Formula; System; Theory; Remark; Result
aqueous complexation reaction [Ce(H2O)8]³⁺ + C5H8NO2⁻ = [Ce(C5H8NO2)(H2O)7]²⁺ + H2O; ligand, in any protonation state: L-prolinate; r2SCAN-D4/SMD//B3LYP-D4 with no outer waters; "the same calculation in ωB97M-V/SMD missed its lab check; the method's mean absolute error on like measurements is 10.1 log units; Ce's f orbital was held fixed, which can move it by several kJ/mol"; log10 K_assoc at T = 25 °C 8.1
splitting of Zr(OH)2F-OZr(OH)3 (ZrO2 model cluster) at the Zr–O bond by H2O2 (its O–O bond remaining unbroken) under aqueous conditions; 3 extra explicit H2O, [etchant] = 1 M, incoming ligand coordinates to the metal first; PBE0-D3(BJ)/SMD//B3LYP-D4; "this method missed its lab check; includes the metal's uptake of water; the metal may hold too few waters; forms with a further bridge, which can be much lower, were left out"; "complexation free energy at 25 °C (reactant complex minus separated reactants) -54.8 kJ mol⁻¹; Gibbs free energy of the first transition state (Zr-O bond formation) relative to the separated reactants at 25 °C -35.6 kJ mol⁻¹; relative Gibbs energy of intermediate 1 (bond intact, new group other than H2O on the metal center, 25 °C, separated reactants = 0) -58.2 kJ mol⁻¹; relative Gibbs energy of TS2 (hydrogen transfer, 25 °C, separated reactants as zero) -45.8 kJ mol⁻¹; relative Gibbs energy ΔG of INT2 (bond uncleaved, incoming non-water group bound to the metal, 25 °C, separated reactants as zero) -66.2 kJ mol⁻¹; third-intermediate free energy relative to infinitely separated reactants (non-water ligand added to the metal, bond still intact, T = 25 °C) -71.9 kJ mol⁻¹"
gas-phase reaction IrHF5 + H2 → IrH2F4 + HF; -; ωB97X-D3(BJ); a species has a lower, rearranged form; "reaction entropy change ΔS at 298 K and a pressure of 1 bar 25.3 J/(mol K); ΔZPE_rxn 12.4 kJ mol⁻¹"
gas-phase ligand exchange Sc(acac)3 + AlH3 → ScH(acac)2 + AlH2(acac); acac: acetylacetonate; PW6B95-D3(BJ) on a saddle from the learned potential OrbMol-v2; "not checked against measurements; DFT didn't confirm this saddle"; saddle-point electronic energy on the singlet PES relative to the reactant asymptote -48.3 kJ mol⁻¹
m-HfO2; vanadium-for-Hf substitution, spin-1 center in the -1 charge state, symmetry close to C1; HSE06; -; "total spin population on the Hf atoms 0.02 electrons; total spin population on the O atoms 0.09 electrons; total spin population on the V atoms 1.89 electrons"
amorphous In-Ga oxide (In:Ga = 1:2); "O atom (bonded to 2 In and 1 Ga; 3.61 Å from the defect) at interstitial H (charge -1; as a hydroxyl; nearest metals In at 2.5 Å, In at 2.5 Å, Ga at 2.5 Å, Ga at 2.6 Å and In at 2.6 Å)"; HSE06 on r2SCAN geometries; "such values missed their lab check; a learned potential made the glass; metals trap two of the electrons, and in HSE06 such forms are almost never as stable as charge +1"; C_Q(¹⁷O) 5.60 MHz
transition state 2 in the aqueous-phase scission of the Si-Si bond of Si(OH)3-SiH2F, a cluster model of Si, by HF; "3 further explicit waters, etchant at 1 mol/L, associative path; at this point: Si-Si breaks"; B3LYP-D4/C-PCM; -; "interatomic distance r(Si-Si) for the bond to the departing group 3.143 Å; absolute value of the imaginary frequency 122 cm^-1"
reaction Ni(tmeda)Cl* + AlH(CH3)2Cl* → Ni(tmeda)(CH3)Cl* + AlH(CH3)Cl* on Al-terminated Ni2Al3(10-11); tmeda: tetramethylethylenediamine; harmonic transition-state theory on RPBE//rev-vdW-DF2; "a bond is so stretched that an adsorbate may be little more than its pieces; the barrier may be far too high, as the path may not begin at the reactant's lowest pose"; log10(k_rev/s⁻¹) at 300 °C, per site at unit coverages 1.5
interstitial H in amorphous In-Sc oxide (In:Sc = 5:1); mean over 3 sites with 3 In around the site, Fermi level at the conduction band minimum, against ½H2; HSE06; "a learned potential made the glass; not checked against measurements"; energy of formation at charge -1, taking only the hydride form for charge -1 0.73 eV
single Sn adatom on bare Ti-terminated TiN(111); -; r2SCAN+rVV10; "this method missed its lab check on metal adatoms; the slab's magnetism may be an artefact"; adatom adsorption energy E_ads (gas-phase atom as zero, negative if bound) -4.528 eV
θ-Al2O3; Mg-vacancy pair (Mg_Al–v_Al), charge -1, spin 3/2, on the Al site with 4 O at a mean 1.77 Å and the Al site with 6 O at a mean 1.93 Å, about Cs symmetry, nucleus: Al with 6 O at 1.85 to 1.95 Å, part of the defect, 3.6 Å from the atom with the most spin; r2SCAN on HSE06 geometries; the ground state is unsure; "quadrupole coupling constant CQ(²⁷Al) 3.09 MHz; net spin within the atom's Voronoi cell -0.002 electrons"
clean (110) surface of molybdenum; "band of the C-H stretch of CH3 bonded to In and Mo (the lower in wavenumber of 2 such; one mode per cell) at the reacting site after the step InMe3 → InMe2* + Me*, 1.1 nm² supercell"; rev-vdW-DF2; the product may have lower forms; mean bond length ⟨r⟩ of the stretching bonds 1.143 Å